{"formula": "polar orthorhombic (Pca21) HfO2 with Ca on 6.25% of the cation sites and compensating vacancies on 3.12% of the O sites", "case": "(111) film at +2% biaxial strain, one quasi-random Hf30Ca2O62 cell", "xc": "r2SCAN+rVV10", "mean polar shift of the anions from ideal fluorite positions [angstrom]": 0.243}
{"formula": "polar orthorhombic (Pca21) HfO2 with La on 12.5% of the cation sites and compensating vacancies on 3.12% of the O sites", "case": "(001) film at 0% biaxial strain, one quasi-random Hf28La4O62 cell", "xc": "r2SCAN+rVV10", "mean polar shift of the anions from ideal fluorite positions [angstrom]": 0.220}